Computed values

melt-quenched amorphous W-N-Al-Ir (33 at.% N, 13 at.% Al and 13 at.% Ir, balance W) was studied in r2SCAN (remark: a learned potential made the glass), where its density equals 13.4 g/cm³.